First-principles data

Formula & Symmetry & Case & Functional & Remark & Result \\
\hline
Mg10SeSTe8 & C222 & - & r2SCAN meta-GGA & - & hole mass (harmonic mean over directions) 0.533 m_e \\
CH6N4O4 & P21/c & at 6 GPa & r2SCAN+D4 & doubtful & hole mass (harmonic mean over directions) 2.103 m_e \\
Rb2ZnH4 & I4/mmm & - & DFT-LDA & doubtful & hole mass (harmonic mean over directions) 0.493 m_e \\
Sc2In2P3F3 & C2 & - & DFT (PBEsol) & - & hole mass (harmonic mean over directions) 1.244 m_e \\
C10H8Cl2CuI2N2 & P-1 & +1.5% uniaxial strain along [100] & r2SCAN meta-GGA & - & hole mass (harmonic mean over directions) 1.982 m_e; largest spin moment on one atom 0.595 μB \\
Ge4SSe3 & Pm & -2% uniaxial strain along [010] & DFT-LDA & doubtful: it relaxed to a cell whose proportions differ from the given one's by over 8% & hole mass (harmonic mean over directions) 0.352 m_e; energy relative to the unstrained cell 1.806 meV/atom; uniaxial stress, positive in tension -1.343 GPa \\
Pd2GeO6 & C2/m & - & r2SCAN+D3(BJ) & - & hole mass (harmonic mean over directions) 2.441 m_e \\
C6H3F3 & C2/c & - & HSE06+D3 & doubtful & hole mass (harmonic mean over directions) 5.809 m_e \\
LiLa2NbO6 & P21/c & +0.5% uniaxial strain along [001] & r2SCAN meta-GGA & doubtful & hole mass (harmonic mean over directions) 2.442 m_e \\
CTe2 & Pbcn & at 1 GPa & r2SCAN+D3(BJ) & doubtful & hole mass (harmonic mean over directions) 0.274 m_e \\
MgC2 & P42/mnm & -0.75% biaxial strain in the (110) plane & HSE06 hybrid DFT & doubtful & hole mass (harmonic mean over directions) 1.319 m_e \\
C16H11BrO & P21/c & at 1 GPa & DFT-LDA & - & hole mass (harmonic mean over directions) 3.715 m_e \\